First-principles data

- cubic WV6Ge (Pm-3): GGA-PBEsol formation enthalpy -0.19 eV atom⁻¹
- monoclinic AlZnFe3Ca (P2/m): GGA-PBEsol volume per atom 15.1 Å³ per atom
- monoclinic Ge5SSeTe3 (Cm): HSE unit-cell edge length a 7.599 Å, unit-cell parameter b 4.060 Å, lattice constant c 16.59 Å, ρ 5.590 g/cc, mean NN distance 2.653 Å, angle β between the conventional lattice vectors a and c 95.84 deg
- rhombohedral Sc3Se2SF3 (R32): GGA-PBEsol me* 0.28 mₑ
- SrO (P63/mmc), started as wurtzite: r²SCAN ΔE relative to the B1 phase 86.31 meV atom⁻¹
- monoclinic TiHfSe4 (P2/m), at 4 GPa: optB88-vdW near-Fermi-level density of states (DOS, window half-width ≈ 0.2 eV) 0.241 states/eV per atom
- orthorhombic Al3CdRu2 (Cmmm): r²SCAN ρ 7.553 g/cc, mean NN distance 2.581 Å, unit-cell edge length a 4.310 Å, unit-cell parameter b 13.05 Å, lattice constant c 3.091 Å, average nearest-neighbor distance at the 14-coordinate Cd site 2.871 Å
- monoclinic Sn2Si5Ge (Pm): HSE (remark: doubtful) me* 0.25 mₑ